Simulation summary

non-crystalline In-Ga oxide of metal composition In:Ga = 1:1, Ga atom (bonded to 4 O; 2.98 Å from the defect) at interstitial H (charge -1; as H on metal; nearest metals Ga at 1.5 Å, Ga at 2.6 Å, Ga at 2.9 Å, In at 2.9 Å and Ga at 3.0 Å)
functional: LAK on r2SCAN geometries
remark: such values missed their lab check; a learned potential made the glass; usually not the lowest form at this charge; includes a lasting rearrangement of the glass
⁷¹Ga quadrupole coupling constant (C_Q): -12.8 MHz

non-crystalline Ga-Zn oxide of metal composition Ga:Zn = 2:1, Ga atom (bonded to 4 O; 2.88 Å from the defect) at interstitial H (charge -1; as H on metal; nearest metals Zn at 1.6 Å, Ga at 1.9 Å, Ga at 2.9 Å, Ga at 2.9 Å and Ga at 3.0 Å)
functional: HSE06 on r2SCAN geometries
remark: such values missed their lab check; a learned potential made the glass; usually not the lowest form at this charge; the sign means little, as η is near 1
⁷¹Ga quadrupole coupling constant (C_Q): -15.7 MHz

amorphous Ga-Zn oxide (Ga:Zn = 5:1), Ga atom (bonded to 4 O; 2.79 Å from the defect) at interstitial H (charge -1; as a hydroxyl; nearest metals Ga at 2.5 Å, Ga at 2.8 Å, Ga at 2.8 Å, Ga at 2.8 Å and Zn at 3.2 Å)
functional: LAK on r2SCAN geometries
remark: such values missed their lab check; a learned potential made the glass; metals trap two of the electrons
⁷¹Ga quadrupole coupling constant (C_Q): 12.7 MHz

amorphous In-Ga oxide (In:Ga = 1:5), Ga atom (neighbours O at 1.85, 1.86 and 1.87 Å; H at 1.55 Å; nearest metal Ga at 3.04 Å; 1.55 Å from the defect) at an O vacancy holding one H (charge +1; as H on metal; the missing O was bonded to 3 Ga; nearest metals Ga at 1.9 Å, Ga at 2.1 Å, Ga at 2.4 Å, Ga at 3.4 Å and Ga at 3.6 Å)
functional: HSE06 on r2SCAN geometries
remark: such values missed their lab check; a learned potential made the glass; includes a lasting rearrangement of the glass
⁷¹Ga quadrupole coupling constant (C_Q): -25.3 MHz
quadrupolar asymmetry: 0.78